Formula & Symmetry & Case & Method & Remark & Result \\
\hline
Cu & Fm$\bar{3}$m & molybdenum impurity atom on the (100) facet, surface: vicinal (9 $\bar{1}$ 1), unreconstructed, step direction: [011], terrace width: 11.4 Å, line density: 1 Mo per 7.6 Å of step, site: step foot, top layer, substituting Cu & PBEsol & - & z − z(unrelaxed step edge) -1.66 Å; Δx from the unrelaxed step edge (+x towards the lower terrace) 1.34 Å; shortest Mo-Cu interatomic distance 2.52 Å \\
aqueous cleavage of the Si-O bond of Si(OH)2-O in the ring Si(OH)2O(Si(OH)2O)3 (a cluster model of SiO2) by water (helped by H3PO4) & - & microsolvated by 3 extra waters, 1 mol/L etchant, associative route & ωB97M-V/C-PCM//B3LYP-D4 & this method missed its lab check; the change with temperature is unreliable & lg(k/s⁻¹) per bond from Eyring theory at 80 °C and c(etchant) = 1 mol/L 0.6; lg(k/s⁻¹) per bond from Eyring theory at 160 °C and c(etchant) = 1 mol/L 1.1 \\
reaction Ru(C6H6)(tmm)(g) + 2 CH3OH(g) → Ru(s) + 5 C2H4(g) + 2 CO(g) & - & tmm: trimethylenemethane & RPBE//rev-vdW-DF2 & this method missed its lab check, putting depositions too far uphill & reaction energy from total electronic energies 1.60 eV; Gibbs free energy of reaction at 200 °C and 1 bar partial pressure of each gas -1.98 eV; Gibbs free energy of reaction at 300 °C and 1 bar partial pressure of each gas -2.64 eV; Gibbs free energy of reaction at 400 °C and 1 bar partial pressure of each gas -3.30 eV \\
the reaction AlH(CH3)2* + TaCl5* → AlH(CH3)2Cl* + TaCl4* on Al-terminated Al3Ta(110) & - & - & r2SCAN+rVV10//rev-vdW-DF2 & the same calculation in rev-vdW-DF2 missed its lab check & activation energy E$_{a}$ (reference: reactants adsorbed separately) 0.51 eV \\
gas-phase negative ion formation via e⁻ + TiF$_{3}$Cl → TiF$_{3}$ + Cl⁻ & - & - & r2SCAN-D4//ωB97X-D3(BJ) & not checked against measurements & thermochemical onset at 0 K 0.81 eV \\
decomposition of adsorbed CHC(C)O to adsorbed CCO and adsorbed CH on the Mo(110) surface & - & - & rev-vdW-DF2 & this method missed its lab check & forward activation barrier from the adsorbed reactant 0.52 eV \\
zinc-blende GaAs & F-43m & C on As's site, charge -1 & PBEsol & - & interatomic separation r(C-Ga) for the 4 Ga atoms closest to C 2.06 Å; C–Ga bond-stretching stiffness for each of the 4 Ga atoms closest to C 6.7 eV/Å² \\
hydroxylated m-ZrO$_{2}$($\bar{1}$11) with 4.5 bridging OH/nm² & - & reaction BuSH → SBu* + H* (by S-H scission; BuSH = butanethiol), surface cell area 1.33 nm² & r2SCAN+rVV10 & not checked against measurements & ΔE$_{r}$ for forming the adsorbed products from the non-interacting reactants, with the surface annealed -1.33 eV \\
Al & Fm$\bar{3}$m & decohesion at a (111) layer of interstitial fluorine atoms, 1 F per 4 primitive in-plane unit cells (planar density 3.63 × 10¹⁴ cm⁻²), electrically neutral cell, fracture plane between layers initially 2.30 Å apart & RPBE on rescaled r2SCAN geometries & not checked against measurements & change in relaxed work of separation per F atom (bulk-to-surface segregation energy, negative if embrittling) -2.22 eV; relative change in relaxed work of separation with respect to the pure crystal -82.1 %; Griffith work of fracture after relaxation (both fracture surfaces together) 0.272 J/m2 \\
amorphous HfO$_{2}$ surface with an OH density of 6.7 nm⁻² & - & reaction O-H* + HfCl4 → O-HfCl3* + HCl at a full inhibitor layer of (dimethylamino)trimethylsilane (bound by SiMe3(NMe2) + H* → SiC3H9* + C2H7N; 2.5 per nm²), 1.19 nm² slab cell, gas phase at 10 Pa & transition-state theory on rev-vdW-DF2//r2SCAN+rVV10 & not checked against measurements; one patch of a glass that a learned potential made; with estimated vibrations & Arrhenius activation energy of the reaction from the adsorbed state at 250 °C 0.86 eV; log10(k/s⁻¹) from the adsorbed state at 250 °C 4.8; log10 k$_{r}$ (reverse reaction, k$_{r}$ in s⁻¹) at 250 °C 8.6; log10 of the reactive uptake coefficient at 250 °C -6.5 \\
rocksalt-structured AlN with substitutional B at a cation fraction of 6.25% & - & fully relaxed, single Al$_{45}$B$_{3}$N$_{48}$ SQS & HSE06 on r2SCAN+rVV10 geometries & this method missed its lab check & calculated energy band gap (counting any defect levels) 4.74 eV \\
Ge dangling bond, two Ge and one Si backbonds, near the SiO$_{2}$/Si$_{0.25}$Ge$_{0.75}$(001) interface with relaxed Si$_{0.25}$Ge$_{0.75}$ & - & 0.5 Å into the Si0.25Ge0.75 from interface 2, total charge +1, reaction: Ge-H + H in a bond of the channel → bare Ge + H2 & HSE06 & one path at one site in one model; this method missed its lab check & forward barrier height 1.42 eV; reverse barrier 0.73 eV; energy change of the reaction (products minus reactants) 0.69 eV \\
GaAs (space group F-43m) doped with 8.1×10²⁰ cm⁻³ Sn occupying 3.7% of the Ga sublattice & - & periodic dopants in the neutral charge state, lattice vectors of the r2SCAN-relaxed undoped host, spin-orbit effects omitted & TASK on r2SCAN geometries & not checked against measurements & spectral weight of the band crossing E$_{F}$ after unfolding 64 %; Sn character of the band at the Fermi surface 15 %; projected weight of the undoped band on the atom to be replaced, at the Fermi surface 2.3 % \\
zinc-blende InAs & F$\bar{4}$3m & Mn substituting for In, μ$_{i}$ = μ$_{i}$(pure element) for every species & HSE06 & a hybrid suits this metal reservoir poorly; not checked against measurements & formation energy for E$_{F}$ in the middle of the band gap 0.06 eV; thermodynamically stable charge state at E$_{F}$ = E$_{VBM}$ + E$_{g}$/2 -1 e; E$_{f}$(q = 0, E$_{F}$ = E$_{VBM}$) 0.14 eV; E$_{f}$(q = -1, E$_{F}$ = E$_{VBM}$) 0.27 eV \\
the gas-phase reaction AlMeCl2 + HF → AlMeFCl + HCl & - & - & ωB97M-V//PBE0-D3(BJ) & not checked against measurements; the saddle lies below the separated products; the reactants first form a complex; the barrier from the reactants' complex may be much higher & enthalpy of activation at 298 K (one step, relative to separated reactants) -38.3 kJ mol⁻¹; apparent Gibbs free energy barrier of the single step at 298 K and 1 bar, relative to infinitely separated reactants 3 kJ mol⁻¹; apparent Gibbs free energy barrier of the single step at 500 K and 1 bar, relative to infinitely separated reactants 31 kJ mol⁻¹; apparent Gibbs free energy barrier of the single step at 700 K and 1 bar, relative to infinitely separated reactants 59 kJ mol⁻¹ \\
reaction (Cp)* → cyclo[CCHCHCHCH]* + H* on Si-terminated PtSi(011) (axes b < a < c) & - & - & harmonic transition-state theory on optB88-vdW//rev-vdW-DF2 & the same calculation in rev-vdW-DF2 missed its lab check on barriers; no saddle, as the path falls straight to the products & log10 of the forward rate coefficient in s⁻¹ at 200 °C 0.5; log10 of the forward rate coefficient in s⁻¹ at 300 °C 2.8; log10 of the forward rate coefficient in s⁻¹ at 400 °C 4.5; log10 of the reverse rate constant in s⁻¹ at 300 °C, per site at unit coverages -0.1 \\
layered hexagonal (held flat) GaN with Sc on 41.7% of the cation sites & - & clamped to the wurtzite phase's (0001) plane at 0% biaxial strain, one quasi-random Ga28Sc20N48 cell & r2SCAN+rVV10 & - & Bader charge of Ga (average) 1.67 e; Bader charge of Sc (average) 1.87 e; Bader charge of N (average) -1.76 e \\
TiC & Fm$\bar{3}$m & $\mathrm{H_{i}}$ migration, ignoring quantum-mechanical tunneling & r2SCAN + harmonic transition-state theory & not checked against measurements; most of the impurity would be trapped at vacancies, so a measured diffusivity would be lower & log10 of the diffusion coefficient in m²/s at 100 °C -12.3; log10 of the diffusion coefficient in m²/s at 400 °C -9.6; log10 of the diffusion coefficient in m²/s at 800 °C -8.3; diffusion E$_{a}$ (local Arrhenius slope, 400 °C) 0.46 eV; log10 D$_{0}$ (D$_{0}$ in m²/s, T = 400 °C) -6.2 \\
amorphous In-Ga-Zn-O (In:Ga:Zn = 1:4:1) & - & 12 Zn atoms, no defects, quench #1 & HSE06 on r2SCAN geometries & such values missed their lab check; a learned potential made the glass & mean absolute ⁶⁷Zn quadrupolar coupling constant C_Q over all sites 23.5 MHz; mean abs(C_Q) of ⁶⁷Zn (9 sites, Zn–O CN = 4) 26.2 MHz; mean abs(C_Q) of ⁶⁷Zn (3 sites, Zn–O CN = 5) 15.2 MHz \\
dried amorphous SiO2, with strained, exposed Si and 1.4 free OH per nm² & - & reaction MoOCl4 → MoOCl4* (with its Mo=O added across a bond of the surface's Si, which opens), 1.45 nm² cell, gas at 10 Pa & transition-state theory on rev-vdW-DF2//r2SCAN+rVV10 & this method missed its lab check on sticking probabilities; one patch of a glass that a learned potential made; the slab has a lower form; with estimated vibrations & log10(k/s⁻¹) from the adsorbed state at 250 °C 8.4 \\
amorphous In-Ga-Zn-O (In:Ga:Zn = 4:2:3) & - & Ga atom (bonded to 4 O; 2.80 Å from the defect) at interstitial H (charge -1; as a hydroxyl; nearest metals Ga at 2.4 Å, Zn at 2.5 Å, Ga at 2.8 Å, Ga at 2.9 Å and In at 3.0 Å) & r2SCAN & not checked against measurements; a learned potential made the glass; it may ionize in a larger cell; metals trap two of the electrons, and in HSE06 such forms are almost never as stable as charge +1; includes a lasting rearrangement of the glass; without the cell's charged background, about 0.2 eV higher per unit of positive charge; with the core hole its sign may differ & Ga 1s XPS binding energy shift (initial-state approximation) referenced to the mean of all Ga sites in the defect-free film 0.00 eV; initial-state Ga 1s core-level binding energy shift relative to the same atom in the defect-free structure 0.12 eV \\
Cl atom transfer from adsorbed SiH$_{3}$Cl to the Si-terminated (112) surface of tetragonal MoSi$_{2}$, leaving SiH$_{3}$* & - & - & harmonic transition-state theory on r2SCAN+rVV10//rev-vdW-DF2 & the same calculation in rev-vdW-DF2 missed its lab check on barriers & log10 of the forward rate coefficient in s⁻¹ at 200 °C 7.2; log10 of the forward rate coefficient in s⁻¹ at 300 °C 7.9; log10 of the forward rate coefficient in s⁻¹ at 400 °C 8.4; log10 of the reverse rate constant in s⁻¹ at 300 °C, per site at unit coverages -3.5; log10 of the probability of reaction per surface impingement from the gas at 300 °C -4.3 \\
an isolated pair of neutral Na and Al atoms & - & lowest electronic state found & scalar-relativistic r2SCAN & - & ε$_{HOMO}$(R = 2.4 Å) -3.15 eV; ε$_{HOMO}$(R = 2.6 Å) -3.02 eV \\
second intermediate in the aqueous cleavage of the Si-Si bond of Si(OH)3-SiH3 (a cluster model of silicon) by water (helped by ethylenediamine) & - & 3 further explicit waters, etchant at 1 mol/L, associative path; at this point: with the bond broken and a new group on the center & ωB97M-V/SMD//B3LYP-D4 & - & charge of the central Si in Knizia's intrinsic atomic orbital scheme 1.93 e; IAO partial charge of the leaving silicon atom -0.26 e \\